Calculated properties

Q: What does HSE06-D3(BJ) on r2SCAN+rVV10 geometries give for a bilayer of WSSe (Se-W-S from the bottom) on WSSe (S-W-Se from the bottom) in AbA AbA stacking (under a vertical pressure of 2 GPa, sites lettered from the bottom, anions in capitals) (remark: not checked against measurements; sensitive to the layer spacing, which this method didn't relax)?
A: The relative enthalpy ΔH with respect to AbA BcB stacking is 191.81 meV per unit cell.